Simulation summary

According to PBEsol ΔSCF on r2SCAN+rVV10 geometries, an N atom (in C8H25HfN4; bonded to 2 C and Hf; one of 2 alike) of reacted Hf(NMe2)4 (turned into C8H25HfN4 (with H from the slab, on Hf and O)) on amorphous HfO2 surface at a coverage of 6.7 OH per nm² (0.84 nm⁻² coverage) (remark: not checked against measurements; one small patch, and a learned potential made the glass; other products may be lower) has a N 1s core-level shift with respect to N bound to 2 C and Hf in gas-phase Hf(NMe2)4 of -0.65 eV.

At the scalar-relativistic Hartree-Fock level, the He + Ti system (two neutral atoms in free space) (lowest electronic state found, classical scattering, repulsive part of the potential, vs. center-of-mass energy) (remark: not checked against measurements) shows an elastic momentum-transfer cross section Qm at 100 eV of 1.27 Å², an elastic momentum-transfer cross section Qm at 300 eV of 0.579 Å², an elastic momentum-transfer cross section Qm at 1000 eV of 0.216 Å² and an elastic momentum-transfer cross section Qm at 3000 eV of 0.0675 Å².